Calculated properties

Crystal & Symmetry & Case & Method & Surface energy [J/m²] \\
\hline
Ti2Ta2O9 & P2/m, No. 10 & (110) facet & r2SCAN & 0.71 \\
Cd2Ge2As3P & C2 & (100) surface & r2SCAN+rVV10 & 0.82 \\
CaSb2O4 & P42/mbc, No. 135 & (201) facet & r2SCAN & 0.44 \\
Gd2Mn2Ni5Cu3 & P2/m & (102) surface & r2SCAN & 1.76 \\